Computed values

zinc-blende boron nitride, substitutional Be impurity at the B site, charge -1 | r2SCAN meta-GGA (remark: such values missed their lab check, which had only other elements) | initial-state chemical shift of the B 1s binding energy with respect to the defect-free host, averaged over 11 atoms located 2.5 Å from the center of the defect -0.79 eV